DFT results

r²SCAN predicts that Ta2Mo (space group No. 123) has an elastic constant (C11) of 352 GPa, an elastic constant (C12) of 158 GPa, an elastic constant (C13) of 168 GPa, an elastic constant (C33) of 322 GPa, an elastic constant (C44) of 52.1 GPa and an elastic constant (C66) of 51.9 GPa. r²SCAN predicts that AlSnO(BO3) (space group Pnma) has an elastic constant (C44) of 95.0 GPa, an elastic constant (C55) of 91.6 GPa and an elastic constant (C66) of 80.3 GPa. r²SCAN predicts that La3Ni2Ge2 (space group No. 71) has an elastic constant (C44) of 7.0 GPa, an elastic constant (C55) of 22.0 GPa and an elastic constant (C66) of 41.3 GPa. r2SCAN+rVV10 predicts that K2NiAs2 (space group No. 63) has an elastic constant (C11) of 46.3 GPa, an elastic constant (C12) of 16.4 GPa, an elastic constant (C13) of 10.0 GPa, an elastic constant (C22) of 34.4 GPa, an elastic constant (C23) of 26.7 GPa and an elastic constant (C33) of 57.3 GPa. r2SCAN+U+rVV10 gives V6O5F19 (space group No. 1) an elastic constant (C44) of 27.9 GPa, an elastic constant (C55) of 27.2 GPa, an elastic constant (C66) of 36.0 GPa, an elastic constant (C14) of -0.1 GPa, an elastic constant (C15) of -0.2 GPa and an elastic constant (C16) of -16.3 GPa. r2SCAN+rVV10 predicts that C22H24O16Sm2 (space group No. 2) has an elastic constant (C11) of 57.6 GPa, an elastic constant (C12) of 10.8 GPa, an elastic constant (C13) of 13.7 GPa, an elastic constant (C22) of 52.5 GPa, an elastic constant (C23) of 24.7 GPa and an elastic constant (C33) of 93.0 GPa. r²SCAN predicts that Ba2TmReO6 (space group No. 225) has an elastic constant (C11) of 271 GPa, an elastic constant (C12) of 107 GPa and an elastic constant (C44) of 69.5 GPa. r2SCAN+rVV10 predicts that Ta2PtSe2S4 (space group No. 12) has an elastic constant (C46) of -3.5 GPa. r²SCAN predicts that Sc12Pd6Bi (space group No. 204) has an elastic constant (C11) of 124 GPa, an elastic constant (C12) of 58.5 GPa and an elastic constant (C44) of 21.5 GPa. r²SCAN gives Au3Al (space group Immm) an elastic constant (C11) of 158 GPa, an elastic constant (C12) of 139 GPa, an elastic constant (C13) of 126 GPa, an elastic constant (C22) of 200 GPa, an elastic constant (C23) of 104 GPa and an elastic constant (C33) of 142 GPa. r²SCAN gives YAg2GaS4 (space group No. 1) an elastic constant (C44) of 21.0 GPa, an elastic constant (C55) of 14.8 GPa, an elastic constant (C66) of 12.2 GPa, an elastic constant (C14) of -3.9 GPa, an elastic constant (C15) of -5.6 GPa and an elastic constant (C16) of 0.0 GPa. r²SCAN gives YSc3Au4 (space group No. 166) an elastic constant (C11) of 168 GPa, an elastic constant (C12) of 80.1 GPa, an elastic constant (C13) of 82.1 GPa, an elastic constant (C33) of 111 GPa, an elastic constant (C44) of 37.5 GPa and an elastic constant (C14) of -9.7 GPa. r²SCAN gives YPtZn2Al (space group No. 44) an elastic constant (C44) of 45.0 GPa, an elastic constant (C55) of 48.2 GPa and an elastic constant (C66) of 44.0 GPa. r²SCAN gives MgHf6In (space group No. 123) an elastic constant (C11) of 162 GPa, an elastic constant (C12) of 69.8 GPa, an elastic constant (C13) of 69.7 GPa, an elastic constant (C33) of 162 GPa, an elastic constant (C44) of 71.6 GPa and an elastic constant (C66) of 70.5 GPa. r²SCAN predicts that Mg16ZrAl12 (space group No. 160) has an elastic constant (C11) of 91.7 GPa, an elastic constant (C12) of 38.4 GPa, an elastic constant (C13) of 41.2 GPa, an elastic constant (C33) of 100 GPa, an elastic constant (C44) of 36.4 GPa and an elastic constant (C14) of -7.0 GPa. r²SCAN gives BaRhSn (space group No. 12) an elastic constant (C11) of 49.5 GPa, an elastic constant (C12) of 27.5 GPa, an elastic constant (C13) of 13.8 GPa, an elastic constant (C22) of 90.1 GPa, an elastic constant (C23) of 20.8 GPa and an elastic constant (C33) of 59.7 GPa.